Y2O3(111) (bixbyite, hydroxylated, bridging OH: 3.1 nm⁻²), surface Y atom (bonded to 5 O, and to Cl of the adsorbate; 1.5 Å below the adsorbate-free surface's top heavy atom) beside reacted MoO2Cl2 (split into ClMoO2 (on O and Y) and Cl (on Y)), coverage 0.52 per nm² | r2SCAN ΔSCF on r2SCAN+rVV10 geometries (remark: its lab check passed, but had no case like this; its calibration, in a metal, may not carry over; other products may be lower; less sure for a transition metal in a compound) | BE(Y 3d5/2) relative to E_vac of the surface prior to adsorption (single-line experimental calibration) 160.41 eV